DFT results

HSE06 run on 4H-SiC, substitutional Pd on the Si site, 4H polytype, charge -2, spin 1, on the hexagonal site of Si, about C3v symmetry, nucleus: Si with 4 C at 1.81 to 1.91 Å, 3.1 Å from the atom with the most spin, mean of 3 alike (remark: the ground state is unsure; the isotropic part lacks core polarization) finished: Fermi-contact hyperfine coupling a for silicon-29 = 6.15 MHz, anisotropic part b of the silicon-29 hyperfine interaction (where A∥ = a + 2b) = -0.41 MHz
HSE06 run on diamond cubic Si (Fd-3m, #227), complex formed by a Co interstitial defect and a Sn substitutional, charge +1, spin 1, about C2v symmetry, nucleus: Si with 4 Si at 2.35 to 2.39 Å and 1 Co at 2.76 Å, 2.76 Å from the atom with the most spin, mean of 4 alike (remark: the isotropic part lacks core polarization) finished: Fermi-contact hyperfine coupling a for silicon-29 = -7.78 MHz, anisotropic part b of the silicon-29 hyperfine interaction (where A∥ = a + 2b) = -0.75 MHz